Within r2SCAN meta-GGA, Sc3FeAl3Ge2 (P-62m) is found to have a magnetization M of 0.0 μB/atom.

SrSn3Te4 (P4/mmm, no. 123) was studied in r2SCAN+rVV10, where its magnetization M equals 0.0 μB/atom.